{"formula": "Be3SiB2 (1 0 0)", "sg": "Pnma", "xc": "DFT (r2SCAN)", "work function [eV]": 4.9}
{"formula": "tantalum iron phosphide (TaFe6P4)", "sg": "P-6m2", "xc": "DFT (r2SCAN)", "net magnetic moment [μB/atom]": 0.0}
{"formula": "Zr2CO2", "sg": "C2/m", "xc": "r²SCAN+rVV10", "net magnetic moment [μB/atom]": 0.0}
{"formula": "InSnGeN3", "sg": "P63", "case": "no spin", "xc": "r²SCAN+rVV10", "formation energy [eV/atom]": -0.1}